Calculated properties

compound; system; method; remark; result
bare NiAl(110); "surface Ni atom (bonded to 6 Al and 4 Ni, and to Si and I of the adsorbate; level with the adsorbate-free surface's top heavy atom; one of 2 alike) beside intact adsorbed SiH2I2, coverage 1.08 per nm²"; RPBE ΔSCF on r2SCAN+rVV10 geometries; "its lab check passed, but had no case like this; partly dissociated, with a bond stretched by over 18%"; "Ni 2p3/2 core-electron binding energy (CEBE) from E_F on a scale anchored to one measured line 853.04 eV; Ni 2p3/2 BE shift from the substrate signal 0.17 eV"
bare NiSi (010) substrate (Pnma axes, b < a, c); "surface Ni atom (bonded to 5 Si, and to Al of the adsorbate; 0.1 Å below the adsorbate-free surface's top heavy atom) beside intact adsorbed AlMe2Cl, coverage 0.89 per nm²"; r2SCAN ΔSCF on r2SCAN+rVV10 geometries; "its lab check passed, but had no case like this; the thin slab distorts; the surface is metastable, as it has a lower form; its calibration, in a metal, may not carry over; at best metastable, as a reacted form is lower"; Ni 2p3/2 core-electron binding energy (CEBE) from E_F on a scale anchored to one measured line 853.38 eV